{"formula": "distorted, bare (100) slab of cubic TaN", "case": "surface Ta atom (bonded to 5 N, and to O of the adsorbate; 0.4 Å below the adsorbate-free surface's top heavy atom; one of 2 alike) beside intact adsorbed O3, coverage 0.65 per nm²", "xc": "r²SCAN+rVV10", "remark": "the thin slab distorts; the surface is metastable, as it has a lower form; at best metastable, as a reacted form is lower", "distance from Ta to its nearest bonded N neighbour [Å]": 2.20, "max. Ta-N bond distance [Å]": 2.38, "d(Ta–O_ads) [Å]": 1.94}
{"formula": "MgAl2O4 spinel", "sg": "Fd-3m", "case": "Be on Mg's site", "xc": "DFT-r2SCAN", "beryllium Bader net charge at a total defect charge of 0 [e]": 1.78}
{"formula": "Al(CH₂CHCH₂)(CH₃)₂* on Al-terminated Ni₂Al₃(10-11)", "xc": "detailed balance with unit sticking on optB88-vdW//rev-vdW-DF2", "remark": "the same calculation in rev-vdW-DF2 missed its lab check on binding energies", "log10 of the desorption rate constant in s⁻¹ at 200 °C": -5.2, "log10 of the desorption rate constant in s⁻¹ at 300 °C": -1.0, "log10 of the desorption rate constant in s⁻¹ at 400 °C": 1.9}
{"formula": "amorphous ternary oxide containing indium and zinc in a mole ratio of 1 to 2", "case": "Zn atom (neighbours O at 1.94, 2.02 and 2.03 Å; H at 1.64 Å; nearest metal Zn at 2.62 Å; 1.64 Å from the defect) at an O vacancy with one H 3.9 Å away (charge -1; as H on metal; the missing O was bonded to 1 In and 3 Zn; the metals nearest to the vacant site are In at 1.7 Å, Zn at 1.8 Å, In at 2.4 Å, In at 2.5 Å and Zn at 3.2 Å)", "xc": "DFT-r2SCAN", "remark": "such values missed their lab check; a learned potential made the glass; it may ionize in a larger cell; metals trap two of the electrons, and in HSE06 such forms are almost never as stable as charge +1; includes a lasting rearrangement of the glass", "⁶⁷Zn quadrupole coupling constant (C_Q) [MHz]": -16.7, "EFG asymmetry parameter η": 0.87}
{"formula": "amorphous In2O3", "case": "In atom (with a share of the trapped electrons; neighbours O at 2.12, 2.13, 2.24 and 2.57 Å; nearest metal In at 2.86 Å; 1.87 Å from the defect) at an O vacancy (charge 0; the missing O was bonded to 4 In; nearest metals In at 1.9 Å, In at 2.1 Å, In at 2.3 Å, In at 2.8 Å and In at 3.9 Å)", "xc": "DFT-r2SCAN", "remark": "not checked against measurements; a learned potential made the glass; the structure isn't a minimum in HSE06; it may ionize in a larger cell; with the core hole its sign may differ", "initial-state In 1s core-level binding energy shift relative to the In average in the defect-free film [eV]": 0.46, "In 1s binding energy shift in the initial-state approximation, relative to the same atom without the defect [eV]": 0.10}
{"formula": "baddeleyite-type HfO₂", "case": "Lu-Sc pair (LuHf–ScHf), charge -1, spin 1/2, about C1 symmetry, nucleus: O with 1 Sc at 2.10 Å, 1 Hf at 2.20 Å and 1 Lu at 2.24 Å, with the most spin", "xc": "PBEsol on HSE06 geometries", "remark": "this charge is never the stable one", "Fermi contact hyperfine coupling a_iso of ¹⁷O [MHz]": -18.8, "¹⁷O anisotropic HFCC A_aniso (A∥ = A_iso + 2A_aniso) [MHz]": -78.3, "¹⁷O C_Q [MHz]": -8.94, "net unpaired spin inside the atomic Voronoi polyhedron [electrons]": 0.539}
{"formula": "layered hexagonal AlN co-doped with 12.5 cat% Li and 12.5 cat% Ta, held flat", "case": "stress-free, one quasi-random Al36Li6Ta6N48 cell", "xc": "HSE06 on r²SCAN+rVV10 geometries", "remark": "not checked against measurements", "E − E_wz [meV per formula unit]": 41.2}
{"formula": "hexagonal La₂O₃", "case": "Fe at the La position (FeLa), net spin 6 μB at charge +3 and 7 μB at charge +2, in a metastable form at charge +3", "xc": "DFT-r2SCAN", "remark": "the same atoms are lower as another defect; may be a broken-symmetry spin state; the spin is unsure; a lower electronic state was found; the host also self-traps holes; such energies were too low in their lab check", "vertical valence-band-to-defect transition energy, initial charge +3 [eV]": 1.45}
{"formula": "reaction Ru(MeCp)2* → Ru(cyclo[C(CH2)CHCHCHCH])(MeCp)* + H* on Ru(0001) precovered with 10.1 H per nm²", "case": "1.59 nm² cell", "xc": "harmonic transition-state theory on rev-vdW-DF2", "remark": "this method missed its lab check on clean surfaces' barriers; the search may have missed a lower arrangement of the layer; any barrier to entering the layer is left out; may be too fast, as any rise to the separated fragments isn't counted", "log10 of the reactive uptake coefficient at 300 °C, excluding site blocking by the layer": 0.0}
{"formula": "the reaction Mo((CH3)3CN)2(N(CH3)2)2(g) + 2 SiH2Cl2(g) → MoSi2(s) + 2 CH3C(CH2)CH3(g) + 2 CH3NCH2(g) + 2 H2(g) + N2(g) + 4 HCl(g)", "xc": "optB88-vdW//rev-vdW-DF2", "remark": "this method missed its lab check, putting depositions too far uphill", "reaction energy without zero-point or thermal corrections [eV]": 5.97, "Gibbs free energy of reaction at 200 °C and 1 bar partial pressure of each gas [eV]": -0.14, "Gibbs free energy of reaction at 300 °C and 1 bar partial pressure of each gas [eV]": -1.24, "Gibbs free energy of reaction at 400 °C and 1 bar partial pressure of each gas [eV]": -2.35}
{"formula": "amorphous ternary oxide containing indium and zinc in a mole ratio of 5 to 1", "case": "In atom (bonded to 5 O; 3.82 Å from the defect) at an O vacancy (charge +2; the missing O was bonded to 1 In and 2 Zn; nearest metals Zn at 2.0 Å, Zn at 2.1 Å, In at 2.3 Å, Zn at 3.2 Å and In at 3.6 Å)", "xc": "DFT-r2SCAN", "remark": "not checked against measurements; a learned potential made the glass; without the cell's charged background, about 0.2 eV higher per unit of positive charge; with the core hole its sign may differ", "initial-state In 1s core-level binding energy shift relative to the In average in the defect-free film [eV]": 0.08, "In 1s binding energy shift in the initial-state approximation, relative to the same atom without the defect [eV]": 0.08}
{"formula": "zirconium-doped Zn₂SnO₄ (P₄₁₂₂) with Zr substituting on 3.12% of Zn sites (7.7×10²⁰ cm⁻³)", "case": "periodic array of neutral dopants, site beside 6 O, at the undoped r2SCAN lattice, site symmetry 2, no spin-orbit coupling", "xc": "TASK on r²SCAN geometries", "remark": "not checked against measurements; another form is close in energy, and other methods may prefer it", "Fermi level position above the CBM [eV]": 1.271}
{"formula": "the aqueous cleavage of the Si-F bond of Si(OH)3-F by water", "case": "6 further explicit waters, in pure water, associative path", "xc": "ωB97M-V/SMD//B3LYP-D4", "remark": "this method missed its lab check", "electronic energy ΔE of the product complex referenced to the free reactants [kJ/mol]": -28.6}
{"formula": "Ti-site Si in amorphous TiSi", "case": "mean over sites", "xc": "RPBE on r²SCAN geometries", "remark": "not checked against measurements; a learned potential made the glass; some hops differ from the host atom's; only 2 sites gave a value; sites were chosen for an easy hop of the host's atom", "dopant–vacancy pair binding energy, adjacent Ti vacancy, positive if attractive [eV]": -0.25}
{"formula": "pristine GaN (10-10) facet", "case": "O atom (bonded to H and C; donating an H bond to N) of intact adsorbed HCOOH, coverage 1.01 per nm²", "xc": "PBEsol ΔSCF on r²SCAN+rVV10 geometries", "remark": "not checked against measurements; at best metastable, as a reacted form is lower", "O 1s core-level shift (CLS) from the O with H and C as bonded neighbors in an isolated HCOOH molecule [eV]": -3.84}
{"formula": "bare NiSi(010), in the setting Pnma, whose b is the shortest axis", "case": "surface Ni atom (bonded to 4 Si, and to Cl of the adsorbate; 0.2 Å above the adsorbate-free surface's top heavy atom) beside intact adsorbed SiMe2Cl2, coverage 0.89 per nm²", "xc": "r²SCAN ΔSCF on r²SCAN+rVV10 geometries", "remark": "its lab check passed, but had no case like this; the thin slab distorts; the surface is metastable, as it has a lower form; its calibration, in a metal, may not carry over; at best metastable, as a reacted form is lower", "Ni 2p3/2 core-level binding energy (CLBE, Fermi-level reference, aligned to one measured peak) [eV]": 852.87}
{"formula": "amorphous Ga-Zn oxide (Ga:Zn = 5:1)", "case": "Ga atom (neighbours O at 1.82, 1.82, 1.88 and 1.88 Å; nearest metal Ga at 3.03 Å; 3.62 Å from the defect) at an O vacancy holding two H (charge +1; as two H on metals; the missing O was bonded to 2 Ga and 1 Zn; nearest metals Ga at 1.8 Å, Ga at 2.2 Å, Zn at 2.3 Å, Ga at 2.9 Å and Ga at 3.2 Å)", "xc": "HSE06 on r²SCAN geometries", "remark": "a learned potential made the glass; the structure isn't a minimum in HSE06; this form is never the stable one in HSE06", "atomic s spin population ρ_s in the PAW sphere [electrons]": 0.000, "on-site p spin magnetisation within the PAW radius [electrons]": 0.000, "l = 2 spin population in the atom's PAW augmentation sphere [electrons]": 0.000}
{"formula": "ZrSiO₄", "sg": "#141", "case": "Al-N pair (AlSi–NO), charge +3, spin 1/2, about C1 symmetry, nucleus: Zr with 8 O at 2.02 to 2.44 Å, 3.31 Å from the atom with the most spin", "xc": "DFT-HSE06", "remark": "the isotropic part lacks core polarization", "b(⁹¹Zr) (axial hf coupling, A∥ = a + 2b) [MHz]": -3.18}
{"formula": "low-cristobalite SiO₂(101) (single-silanol coverage: 4.9 nm⁻²)", "case": "band of the Si-O stretch of OH bonded to Si (one mode per cell) at the reacting site after the step Zr-O-H* + Hf(NMe2)4 → Zr-O-Hf(NMe2)3* + HNMe2 (earlier: ZrCl4 binds at O-H and loses Cl as HCl, then H2O replaces the grafted group's Cl with OH, releasing HCl (three times)), 1.6 nm² cell", "xc": "r²SCAN+rVV10", "remark": "the product may have lower forms", "avg. bond length (stretching bonds) [Å]": 1.604, "interatomic force constant along the bond axis, from the Cartesian Hessian [eV/Å²]": 29.2, "proportion of the band due to the named motion [%]": 59}
{"formula": "wurtzite ZnO", "sg": "P63mc", "case": "vanadium (V, which isn't a vacancy) on Zn's site, charge +1, spin 1, about C3v symmetry, nucleus: O with 1 V at 1.91 Å and 3 Zn at 2.02 to 2.04 Å, 1.91 Å from the atom with the most spin, mean of 3 alike", "xc": "DFT-HSE06", "Fermi contact hyperfine coupling a_iso of ¹⁷O [MHz]": 2.90, "¹⁷O anisotropic HFCC A_aniso (A∥ = A_iso + 2A_aniso) [MHz]": 1.94, "¹⁷O C_Q [MHz]": -0.35, "EFG asymmetry parameter η": 0.56, "net unpaired spin inside the atomic Voronoi polyhedron [electrons]": 0.028, "s contribution to the site's PAW-sphere spin magnetisation [electrons]": -0.001}
{"formula": "dissociation step *CH₃C → *CH₃ + *C on the (0001) facet of Ti₅Si₃ terminated by both Si and Ti", "xc": "r²SCAN+rVV10//rev-vdW-DF2", "remark": "the same calculation in rev-vdW-DF2 missed its lab check; run without spin, with rev-vdW-DF2's change with spin added; the program warned about an electronic state; the barrier may be far too high, as the top wasn't joined to the reactant; no saddle, as the path falls straight to the products", "maximum energy along the proposed reaction path, relative to the adsorbed reactant [eV]": 0.97}
{"formula": "fully NH-covered TiN(111), with NH on the N sites that continue the bulk lattice", "case": "Al atom (bonded to 2 C and Cl, and to N of the surface) of intact adsorbed AlMe2Cl, coverage 1.08 per nm²", "xc": "RPBE ΔSCF on r²SCAN+rVV10 geometries", "remark": "its lab check passed, but had no case like this; an idealized termination; its calibration, in a metal, may not carry over; a bond of the surface opens", "Al 2p3/2 core-level binding energy (CLBE, Fermi-level reference, aligned to one measured peak) [eV]": 72.99}
{"formula": "bare Cu(111)", "case": "surface Cu atom (bonded to 9 Cu, and to 2 C of the adsorbate; 0.2 Å above the adsorbate-free surface's top heavy atom) beside the adsorbed product of the step C5H5* → C5H4* + H* (earlier: Cp is adsorbed alone), coverage 1.14 per nm²", "xc": "PBEsol ΔSCF on r²SCAN+rVV10 geometries", "remark": "its lab check passed, but had no case like this; the product may have lower forms", "Cu 2p3/2 core-level binding energy (CLBE, Fermi-level reference, aligned to one measured peak) [eV]": 932.58, "copper 2p3/2 core-electron binding energy shift (ΔCEBE) from the same level in the substrate [eV]": -0.24}
{"formula": "corundum (Al₂O₃)", "case": "C-Si pair (CAl–SiAl), charge -1, spin 1/2, about C1 symmetry, nucleus: O with 1 C at 1.41 Å and 2 Al at 1.83 to 2.10 Å, 1.41 Å from the atom with the most spin", "xc": "DFT-HSE06", "Fermi contact hyperfine coupling a_iso of ¹⁷O [MHz]": -18.6, "¹⁷O anisotropic HFCC A_aniso (A∥ = A_iso + 2A_aniso) [MHz]": -14.5, "¹⁷O C_Q [MHz]": -8.18, "EFG asymmetry parameter η": 0.37, "net unpaired spin inside the atomic Voronoi polyhedron [electrons]": 0.074, "s contribution to the site's PAW-sphere spin magnetisation [electrons]": 0.002}